DFT results

a single Pt adatom on 4H-SiC(0001), with one H on each top Si atom was studied in r²SCAN+rVV10, where its shortest distance to an H atom at the transition state of the lowest-barrier hop equals 1.52 Å, its saddle-point height over the outermost atom of the clean surface, lowest-energy hopping path equals 0.69 Å, its QTAIM (Bader) charge at the saddle point of the lowest-barrier hop equals -0.69 e and its absolute Hirshfeld spin moment of the adatom at the saddle point of the easiest hop equals 0.00 μB.
Within r²SCAN+rVV10, an isolated Pd adatom on fully H-terminated diamond(111), one H per top C atom is found to have a shortest distance to an H atom at the most stable adsorption site of 2.00 Å, a height h at the preferred adsorption site, above the top atom of the clean surface of 1.42 Å, a Bader charge at the most stable site of -0.04 e and a Hirshfeld spin moment (absolute value) of the adsorbed atom at its global-minimum adsorption site of 0.00 μB.